Simulation summary

With r²SCAN, we obtain for ZrN (P63/mmc) a bulk modulus of 259 GPa. Experiment gives ZrN (Fm-3m) a bulk modulus of 248 GPa.